Calculated properties

Task: estimate the PBEsol result for Cu3O2S2Sr in No. 38.
Answer: atomic volume 17 Å^3/atom

Q: What does r2SCAN give for rock-salt NY (+1.5% biaxial strain in the (001) plane, other dimensions held)?
A: The lowest optical phonon frequency at Γ (imaginary shown as negative) is 152.1 cm^-1.

Q: What does PBE0-1/3 give for O2SrTeZr in No. 99?
A: The calculated direct band gap is 3.792 eV.

Q: What does HISS give for Ru2AlCu in R-3m (on the lattice of Ru2NiCu) (remark: doubtful)?
A: The D(E) averaged from about 0.2 eV below to about 0.2 eV above EF is 0.329 states/eV per atom.

Q: What does optB88-vdW give for GaHfVZn in No. 22?
A: The D(E) averaged from about 0.4 eV below to about 0.4 eV above EF is 0.728 states/eV per atom.

Q: What does PET-OMAD-S (machine-learned potential) give for Ga2MgN4Sn in No. 121?
A: The bulk modulus B0 is 151 GPa.

Task: estimate the PBEsol result for CdCl2F2Rb2 in No. 139.
Answer: directionally averaged hole effective mass (harmonic mean) 3.567 m0, G_VRH 12.38 GPa, Hill Young's modulus EH 32.21 GPa, single-crystal elastic constant C11 58.20 GPa and single-crystal elastic constant C12 25.56 GPa

Q: What does HSE06 give for Heusler AlCo2Nb in No. 225 (-0.8% biaxial strain in the (001) plane) (remark: without LO-TO splitting)?
A: The highest Γ-point phonon frequency is 323 cm^-1.

Q: What does HSE06 give for CaIn6MgSc4 in No. 12?
A: The formation enthalpy is -0.4 eV atom⁻¹.

Task: estimate the PET-MAD-S 1.6 (machine-learned potential) result for Cl6SnZr in No. 148 (-0.8% uniaxial strain along [0001]).
Answer: strain energy Es 0.123 meV/atom and uniaxial stress (+ tensile, − compressive) -0.178 GPa

Q: What does PBEsol give for AgAu4In3Sr4 in No. 1?
A: The D(E) averaged from about 0.4 eV below to about 0.4 eV above EF is 0.517 states/eV per atom, the G_VRH is 15.26 GPa, the Hill Young's modulus EH is 41.82 GPa, the maximum zone-centre phonon frequency ω_max of the modelled cell is 145.8 cm^-1, the ΔE_mix vs. C2/m SrAuAg and C2/m SrAuIn is 8.195 meV/atom and the Poisson's ratio (Voigt–Reuss–Hill average) is 0.370.

Task: estimate the r2SCAN result for ordered MgIn1.5Ga0.5O4 in No. 166 (-3.6% biaxial strain in the (11-20) plane, other dimensions held).
Answer: static relative permittivity 8